Q: What does HSE06 ΔSCF on r2SCAN geometries give for the metal atom (of those within 4 Å) whose 1s level changes most at an O vacancy (charge +2) in In-Zn-O in the amorphous phase (In:Zn at. ratio 1:1) (remark: not checked against measurements; a learned potential made the glass; some sites include a lasting rearrangement of the glass)?
A: The 1σ spread of the Zn 2p core-level binding-energy shift over 17 sites where that atom is Zn is 0.36 eV.